formula	system	method	remark	result
C₂H₄⁺ + Mo(CO)₃ + 2e⁻ fragmentation channel of gas-phase Mo(C₂H₄)(CO)₃ under electron impact	-	r2SCAN-D4//ωB97X-D3(BJ)	not checked against measurements	thermodynamic threshold (T = 0 K) 11.51 eV
amorphous In-Zn oxide (In:Zn = 1:1)	Zn atom (bonded to 4 O at 1.97 to 2.05 Å), defect-free, quenched sample 4	r2SCAN with semicore states	such values missed their lab check; a learned potential made the glass; the sign means little, as η is near 1	C_Q(⁶⁷Zn) -13.5 MHz
the gas-phase dissociation SnMe2F → SnMeF + CH3	-	B2GP-PLYP-D3(BJ)//ωB97X-D3(BJ)	not checked against measurements	bond dissociation energy at 0 K 1.23 eV
Ru (0001), bare	pivalic acid adsorbed, 1.01 nm² supercell	r2SCAN+rVV10	-	molecular ΔE_ads (negative for binding) -1.27 eV
bond scission of adsorbed CH₃CCHC(C)O that gives CH₃CCHCC* and O* on molybdenum (321)	-	RPBE//rev-vdW-DF2	-	ETS − EIS, with the adsorbed reactant as initial state 0.57 eV
clean TiO₂(110) (rutile)	reaction Ti* + NbF5(g) → [1 Nb in Ti's place, with 1 F adsorbed]* + TiF4(g) at a top Ti atom (originally bonded to 5 O), 1.15 nm² surface cell	HSE06-D3(BJ)//r2SCAN+rVV10	not checked against measurements; sensitive to the slab's thickness	reaction energy for the conversion step -1.04 eV
gaseous FeCpMe(CO)	name: carbonyl(cyclopentadienyl)(methyl)iron	ωB97X-D3(BJ)	-	zero-point energy 3.511 eV
Mo_3 on clean β-Mo₂N(001)	lowest total energy among the structures sampled, no cluster-surface reaction	RPBE	the same calculation in r2SCAN+rVV10 missed its lab check; rests on an intact structure that is metastable against reacting with the surface	island binding energy per atom with respect to well-separated adatoms (> 0 if bound) 0.68 eV; ΔE for detaching one adatom to infinite separation on the surface 1.14 eV; excess energy per atom relative to the bulk metal 1.69 eV; per-atom atomisation energy of the adsorbed cluster into gas-phase atoms, leaving the clean slab 3.96 eV